Calculated properties

* 4H-silicon carbide, Rh_{Si}, 4H polytype, Si(h) site, q = +1, no phonon-carrier scattering, defect concentration 1×10²⁰ cm⁻³: HSE06 (partly with r2SCAN force constants) + T-matrix and Boltzmann transport (remark: the same calculation in r2SCAN missed its lab check on dopants that give free carriers; the defect's scattering is probably a little low; from a small supercell, whose images affect the defect strongly) mean phonon-defect scattering rate from the force-constant change alone (2 THz) 0.053 ns⁻¹, mean phonon-defect scattering rate from the force-constant change alone (3 THz) 0.29 ns⁻¹, mean phonon-defect scattering rate from the force-constant change alone (4 THz) 1.0 ns⁻¹, mean phonon-defect scattering rate from the force-constant change alone (6 THz) 11 ns⁻¹, mean phonon-defect scattering rate from the force-constant change alone (8 THz) 110 ns⁻¹, mean phonon-defect scattering rate from the force-constant change alone (12 THz) 56 ns⁻¹